Simulation summary

PBEsol, Reuss's bound at 300 K run on ZrNb2GeC2 (No. 194) finished: B_R (300 K, PBEsol) = 208.4 GPa
r2SCAN run on NaTaO3 (No. 161) (remark: without LO-TO splitting) finished: highest Γ-point phonon frequency = 953 cm^-1
r²SCAN+rVV10 run on TlTaI2Cl6 (No. 2) finished: min ω_opt(Γ) = 13 cm^-1, highest phonon frequency at Γ with the non-analytical term correction = 379 cm^-1
r²SCAN+rVV10 run on CuSi2P3 (No. 44) finished: net magnetic moment μ = 0.00 μB/atom